DFT results

Compound & Space group & Case & Theory & Calculated minimum direct energy gap [eV] \\
\hline
ZnCu$_2$GeTe$_4$ & Ama2, #40 & +0.75% uniaxial strain along [010] & HSE06 & 0.348 \\